{"compound": "CrPt6Sb", "space_group": "P4/mmm", "method": "MACE-MPA-0 (machine-learned potential)", "bulk elastic modulus [GPa]": 203}
{"compound": "SrMnGa", "space_group": "P4/nmm", "method": "SevenNet-0 (machine-learned potential)", "bulk elastic modulus [GPa]": 31}
{"compound": "In5BN5As", "space_group": "Cm", "method": "SevenNet-0 (machine-learned potential)", "bulk elastic modulus [GPa]": 82}
{"compound": "C3H5AuClN", "space_group": "P21/m", "method": "HSE06+D3(BJ)", "bulk elastic modulus [GPa]": 9}
{"compound": "CrMo2C2", "space_group": "R-3m", "method": "DFT-PBEsol", "bulk elastic modulus [GPa]": 285}
{"compound": "InAl5PAs5", "space_group": "Pmm2", "method": "DFT-PBEsol", "bulk elastic modulus [GPa]": 72}
{"compound": "TiFeCoIn", "space_group": "F-43m", "system": "on the lattice of TiFeCoAl", "method": "DFT-PBEsol", "bulk elastic modulus [GPa]": 317}
{"compound": "Zr2Ni3", "space_group": "Cmce", "method": "DFT-r2SCAN", "bulk elastic modulus [GPa]": 162}
{"compound": "MnPt4Li3", "space_group": "Pmmm", "method": "DFT-PBEsol", "bulk elastic modulus [GPa]": 126}
{"compound": "Li2BeSn", "space_group": "F-43m", "method": "SevenNet-0 (machine-learned potential)", "bulk elastic modulus [GPa]": 66}
{"compound": "LuCr2AlO6", "space_group": "R3", "method": "HSEsol", "bulk elastic modulus [GPa]": 228}
{"compound": "LuFeZn4", "space_group": "F-43m", "method": "PET-OMat-S (machine-learned potential)", "bulk elastic modulus [GPa]": 90}
{"compound": "Al4NPAs2", "space_group": "P3m1", "method": "GFN1-xTB (tight binding)", "bulk elastic modulus [GPa]": 72}
{"compound": "Co4PtPdNi2", "space_group": "Cmmm", "system": "at 10 GPa", "method": "DFT-r2SCAN", "bulk elastic modulus [GPa]": 257}
{"compound": "La2CI2", "space_group": "P-3m1", "method": "vdW-DF-cx", "bulk elastic modulus [GPa]": 32}
{"compound": "Mo4Al", "space_group": "I4/m", "method": "DFT-PBEsol", "bulk elastic modulus [GPa]": 237}